Simulation summary

DD-PBE0 on HSE06 geometries run on GaN (gallium nitride), N–P defect pair (N_i–P_N), charge 0, spin 1/2, about Cs symmetry, nucleus: P with 1 N at 1.61 Å and 4 Ga at 2.17 to 2.67 Å, part of the defect and with the most spin (remark: the isotropic part lacks core polarization) finished: A_iso(³¹P) = 127 MHz, anisotropic part of the ³¹P hyperfine tensor, (A∥ − a_iso)/2 = 218 MHz
PBEsol on rescaled r2SCAN geometries run on Ru2Al3 [I4/mmm, tetragonal], freestanding 0.92-nm-diameter nanowire oriented along the [100] direction, 15 atoms per repeat, as Al9Ru6 (remark: this method missed its lab check on elements' work functions) finished: WF = 4.27 eV
PBEsol on r2SCAN geometries run on pristine copper (111) surface, one impact of a neutral 50 eV Ar atom, incident along the normal, on a line that passes 1.39 Å from Cu at the top and 1.43 Å from Cu at the top, slab at 0 K, at the moment of the greatest force on the projectile (remark: not checked against measurements; one trajectory, not a mean) finished: E_pot − E_pot(slab at rest, projectile at ∞) = 20.81 eV
r2SCAN on HSE06 geometries run on HfO2 [Pca21], Mg on Hf's site next to Mg on Hf's site, charge -1, spin 1/2, about C1 symmetry, nucleus: Hf with 7 O at 2.04 to 2.30 Å, 2.3 Å from the atom with the most spin (remark: this charge is never the stable one; the electron may be partly the host's own; the isotropic part lacks core polarization) finished: isotropic hyperfine coupling constant of ¹⁷⁷Hf = -7.59 MHz, ¹⁷⁷Hf anisotropic hyperfine parameter b (A∥ = a + 2b) = -0.48 MHz
r2SCAN+rVV10 run on ordered Ga0.5Al0.5Sb [P-4m2, tetragonal], Na on the Al site (NaAl), an ordered alloy finished: r_min(Na–Sb), charge state q = 0 = 2.83 Å, Na displacement from the ideal lattice site, charge state 0 = 0.61 Å
HSE06 on r2SCAN geometries run on a-InGaZnO (In:Ga:Zn = 1:1:2), O atom (bonded to 2 Ga and 1 Zn; 3.70 Å from the defect) at an O vacancy with one H 3.1 Å away (charge -1; as H on metal; the missing O was bonded to 1 In, 1 Ga and 2 Zn; the metals nearest to the vacant site are In at 1.7 Å, In at 2.1 Å, Zn at 2.2 Å, Ga at 2.7 Å and Zn at 3.2 Å) (remark: such values missed their lab check; a learned potential made the glass; metals trap two of the electrons, and in HSE06 such forms are almost never as stable as charge +1; includes a lasting rearrangement of the glass) finished: ¹⁷O quadrupole coupling C_Q (eQV_zz/h) = 4.44 MHz
optB88-vdW//rev-vdW-DF2 run on SiHCl2 on Si-terminated tetragonal WSi2(112) in the presence of preadsorbed fluorine (14.5 × 10¹⁴ atoms/cm²), 1.24 nm² cell (remark: the same calculation in rev-vdW-DF2 missed its lab check on clean surfaces; the surface itself rearranges; the layer rearranges into a higher form than its reference, and a lower one may exist; the layer has a lower arrangement that the search missed; may include a further rebuilding of the surface) finished: E_form (ref. HCl(g), SiH4(g), H2(g)) = -1.83 eV
r2SCAN+rVV10 run on monoclinic As2Se3 [P21/c], interstitial Al finished: net atomic charge of Al from Bader analysis, defect charge state -1 = 2.10 e
PBEsol on HSE06 geometries run on SiO2 on 4H-SiC(11-20), C vacancy (charge +2; 6.9 Å into the 4H-SiC from the interface; nearest its centre are Si at 2.0 Å, Si at 2.0 Å and Si at 2.0 Å) in a stack (remark: atoms' shifts narrowly missed their lab check; one small model of the interface) finished: defect-induced initial-state Si 2p binding-energy shift averaged over 3 atoms 2.0 Å from the defect center = 1.36 eV, initial-state Si 2p binding energy shift due to the defect, for a single atom 2.1 Å from the defect centre = 1.42 eV, defect-induced initial-state C 1s binding-energy shift averaged over 12 atoms 3.1 Å from the defect center = 1.01 eV, initial-state Si 2p binding energy shift due to the defect, for a single atom 3.2 Å from the defect centre = 0.86 eV
HSE06 hybrid DFT run on anatase TiO2 [I41/amd], Mn on Ti's site, net spin 3 μB at charge 0 and 4 μB at charge -1 (remark: the host also self-traps holes; such energies were too low in their lab check) finished: vertical emission energy for radiative capture of a hole by the defect in charge state -1 = 1.18 eV, vertical photoionization energy for hole emission from charge state 0 = 3.41 eV
r2SCAN on HSE06 geometries run on hexagonal La2O3 [P-3m1], Zn on La's site, charge 0, spin 1/2, about Cs symmetry, nucleus: O with 1 Zn at 2.01 Å and 3 La at 2.43 to 2.53 Å, 3.11 Å from the atom with the most spin, mean of 2 alike (remark: a lower, rearranged state exists) finished: ¹⁷O nuclear quadrupole coupling e²Qq/h = -2.81 MHz, Voronoi spin population of the atom = 0.043 electrons
HSE06 on r2SCAN geometries run on heavily Be-doped 4H-SiC (P6_3mc) with 2.78% substitution on the C sublattice (1.3×10²¹ cm⁻³), periodic array of neutral dopants, site beside 4 Si (quasi-cubic), at the undoped r2SCAN lattice, site symmetry 3m, no spin-orbit coupling (remark: not checked against measurements; another form is close in energy, and other methods may prefer it; the valence band edge is ill-defined) finished: calculated ⟨EIB⟩ − EV of the lowest minority-spin gap impurity band = 1.16 eV, calculated bottom of the lowest in-gap impurity band (minority spin) above the VBM = 1.08 eV, calculated EIB,top − E_VBM for the lowest minority-spin in-gap impurity band = 1.46 eV, filling of the lowest minority-spin dopant-induced band in the energy gap = 87 %, Be character of the lowest minority spin in-gap impurity band = 28 %, contribution from atoms neighbouring the Be impurity to the lowest-lying minority-spin defect band in the gap = 35 %